formula	system	theory	remark	out-of-plane electric field in the film (negative if it opposes the polarization) [MV/cm]
metal-ferroelectric-metal stack of (111)-oriented Pca2_1 Hf0.5Zr0.5O2 and Pt(111) electrodes at zero bias	6 cation planes thick, ordered alloy, fcc Pt strained to fit the film, abrupt single-domain model, polarization counted from cubic fluorite, with 1/2 O added for each outermost cation at its top interface, polarized away from the top interface	RPBE on r2SCAN+rVV10 geometries	not checked against measurements; an electrode reconstructed	-4.7
ferroelectric Pca2_1 HfO2(111) film sandwiched between Ru(0001) electrodes under short-circuit conditions	6 cation planes thick, hcp Ru strained to fit the film, abrupt single-domain model, polarization counted from cubic fluorite, with 1/2 N added for each outermost cation at its top interface, polarized toward the top interface	PBEsol on r2SCAN+rVV10 geometries	not checked against measurements	2.2
ferroelectric Pca2_1 Hf0.5Zr0.5O2(001) film sandwiched between W(110) electrodes under short-circuit conditions	8 cation planes thick, ordered alloy, bcc W strained to fit the film, abrupt single-domain model, polarization counted from cubic fluorite, with 1/2 O removed and 1/2 F added for each outermost cation at its top interface, polarized toward the top interface	PBEsol on r2SCAN+rVV10 geometries	not checked against measurements	1.8
wurtzite-phase Al0.67Sc0.33N(0001) layer between two molybdenum (110) contacts held at the same potential	8 cation planes thick, ordered alloy with zigzag chains of the rarer cation, at -2% biaxial strain, bcc Mo strained to fit the film, abrupt single-domain model	PBEsol on r2SCAN+rVV10 geometries	not checked against measurements; the electrode is strained by up to 6.3%	3.4
ferroelectric Pca2_1 HfO2(001) film sandwiched between Hf(0001) electrodes under short-circuit conditions	t = 8 cation layers, hcp Hf strained to film, monodomain, abrupt interfaces, P = 0 for cubic fluorite	r2SCAN+rVV10	not checked against measurements; the electrode is strained by up to 5.6%	3.5
ferroelectric Pca2_1 ZrO2(111) film sandwiched between Ru(0001) electrodes under short-circuit conditions	6 cation planes thick, hcp Ru strained to fit the film, abrupt single-domain model, polarization counted from cubic fluorite, with 1/2 O removed and 1/2 F added for each outermost cation at its top interface, polarized toward the top interface	RPBE on r2SCAN+rVV10 geometries	not checked against measurements	0.9
shorted capacitor of wurtzite Al0.67Sc0.33N (0001) on Ti-ended TiN(111) and under W(110)	8 cation planes thick, ordered alloy with zigzag chains of the rarer cation, rock-salt TiN and bcc W strained to fit the film, abrupt single-domain model, polarized away from the top interface	TASK on r2SCAN+rVV10 geometries	not checked against measurements; the bottom electrode is strained by up to 5.6%	4.5
short-circuited metal-ferroelectric-metal capacitor of P4mm PbTiO3(001) with RuO2-terminated SrRuO3(001) as the metal	17 cation planes thick, PbO-terminated, cubic perovskite SrRuO3 electrodes strained to the film, abrupt single-domain model, with Ca replacing all outermost cations at the top interface, P pointing toward the top interface	RPBE on r2SCAN+rVV10 geometries	not checked against measurements; sensitive to spin; a band edge is near the Fermi level in r2SCAN+rVV10, so carriers may spill into the film	-3.6
short-circuited IrO2(100)/Hf0.5Zr0.5O2(001)/IrO2(100) capacitor with a polar Pca2_1 film and O-terminated electrodes	10 cation planes thick, ordered alloy, rutile IrO2 strained to fit the film, abrupt single-domain model, polarization counted from cubic fluorite	TASK on r2SCAN+rVV10 geometries	not checked against measurements; the film became distorted at an interface	-9.7
a shorted capacitor of polar (Pca21) ZrO2 (001) between Mo(110) electrodes	8 cation planes thick, bcc Mo strained to fit the film, abrupt single-domain model, polarization counted from cubic fluorite, with 1/2 N added for each outermost cation at its top interface, polarized away from the top interface	TASK on r2SCAN+rVV10 geometries	not checked against measurements	-0.5
shorted capacitor of polar (Pca21) Hf0.5Zr0.5O2 (001) on Ti-ended TiN(111) and under Pd(111)	8 cation planes thick, ordered alloy, rock-salt TiN and fcc Pd strained to fit the film, abrupt single-domain model, polarization counted from cubic fluorite, polarized away from the top interface	PBEsol on r2SCAN+rVV10 geometries	not checked against measurements; the top electrode is strained by up to 5.4%; the film became distorted at an interface	-8.7
tetragonal BaTiO3(001) thin film (space group P4mm) with platinum (001) top and bottom electrodes shorted together	N = 17 cation planes, TiO2-terminated, fcc Pt with the film's in-plane lattice constant, sharp-interface single-domain model, Nb on all terminal cation sites of the top interface, P oriented from the bottom interface toward the top	LDA on r2SCAN+rVV10 geometries	not checked against measurements; a band edge may be pinned at the Fermi level	0.5
(0001)-oriented wurtzite Al0.67Sc0.33N between short-circuited titanium-terminated TiN(111) electrodes	N = 8 cation planes, zigzag-chain ordered alloy, rock-salt TiN electrodes strained to the film, abrupt, single domain, Ru monolayer in place of the first-plane electrode metal at the top interface, polarization pointing toward the bottom interface	TASK on r2SCAN+rVV10 geometries	not checked against measurements; the electrode is strained by up to 5.6%; an electrode reconstructed	-0.4
TiC(001)/P4mm-PbZr0.5Ti0.5O3(001)/TiC(001) capacitor under short-circuit boundary conditions	16 cation planes thick, ending in (Zr,Ti)O2 below and PbO above, ordered alloy, rock-salt TiC strained to fit the film, abrupt single-domain model, polarized away from the top interface	LDA on r2SCAN+rVV10 geometries	not checked against measurements; the electrode is strained by up to 7.7%; carriers spilled into the film in r2SCAN+rVV10, so barriers and fields reflect a pinned band edge, not the interface	-4.5
a shorted capacitor of polar (Pca21) Hf0.5Zr0.5O2 (001) between Si-ended CoSi2(001) electrodes	8 cation planes thick, ordered alloy, fluorite-type CoSi2 strained to fit the film, abrupt single-domain model, polarization counted from cubic fluorite, with 1/2 F added for each outermost cation at its top interface, polarized away from the top interface	LDA on r2SCAN+rVV10 geometries	not checked against measurements; the electrode is strained by up to 5.1%; an electrode reconstructed	0.3
short-circuited TiN(111)/Hf0.5Zr0.5O2(001)/TiN(111) capacitor with a polar Pca2_1 film and Ti-terminated electrodes	8 cation layers, ordered alloy, rock-salt TiN pseudomorphic to the film, abrupt, single domain, P = 0 for cubic fluorite, electrode metal of the first plane at the top interface substituted by Ta, P pointing away from the top interface	TASK on r2SCAN+rVV10 geometries	not checked against measurements; the film became distorted at an interface	-4.1